| formula | functional | remark | result |
|---|---|---|---|
| Ba0.6Y0.4O1.2 on a SiGe3 substrate | r2SCAN with hybrid band edges | a learned potential made the glass; this method failed its lab check | conduction band offset (Ba0.6Y0.4O1.2 relative to SiGe3) 1.89 eV; valence band offset (barrier for holes) 1.717 eV |
| Ag (111)/monolayer ZrS3 junction | r2SCAN+rVV10 with HSE06 band edges | this method failed a lab check: a barrier's change between two contacts, against spectra | barrier height ΦBn 0.046 eV; barrier height ΦBp 1.977 eV |
| BeCo/β-Ga2O3 (100) | r2SCAN with HSE06 band edges | this method failed its lab check | barrier height ΦBn -0.01 eV; barrier height ΦBp 4.20 eV |
| P63/mmc C(0001) on P-3m1 SrZn2P2(0001) | r2SCAN+rVV10 with HSE06 band edges | this method failed a lab check: a barrier's change between two metals on one substrate | barrier height ΦBn 0.88 eV; barrier height ΦBp 0.57 eV |
| Ti2AlN/AlN (10-10) | r2SCAN with HSE06 band edges | this method failed its lab check | barrier height ΦBn 3.05 eV; barrier height ΦBp 2.56 eV |
| Eu/β-Ga2O3 (001) | r2SCAN with HSE06 band edges | this method failed its lab check | barrier height ΦBn 0.00 eV; barrier height ΦBp 4.19 eV |
| Fm-3m Fe3Si(110) on Pnma Sb2Se3(100) | r2SCAN+rVV10 with HSE06 band edges | this method failed a lab check: a barrier's change between two metals on one substrate | barrier height ΦBn 0.41 eV; barrier height ΦBp 0.93 eV |
| YIr/GaN (0001) | r2SCAN with HSE06 band edges | this method failed its lab check | barrier height ΦBn 0.62 eV; barrier height ΦBp 2.53 eV |
| Pd3Pb/ZnO (0001) | r2SCAN with HSE06 band edges | this method failed its lab check | barrier height ΦBn 0.05 eV; barrier height ΦBp 2.45 eV |
| CuAu (101)/Bi2O3 (010) interface | r2SCAN+rVV10 with HSE06 band edges | - | barrier height ΦBn 1.34 eV |
| TixSi1−xO2 (x = 0.7) on a monolayer MoS2 substrate | r2SCAN with hybrid band edges | a learned potential made the glass; this method failed its lab check | conduction band offset (Ti0.7Si0.3O2 relative to MoS2) 1.023 eV; valence band offset (barrier for holes) 2.79 eV |
| MoNi3/InGaAs2 (001) | r2SCAN with HSE06 band edges | this method failed its lab check | barrier height ΦBn 0.08 eV; barrier height ΦBp 0.44 eV |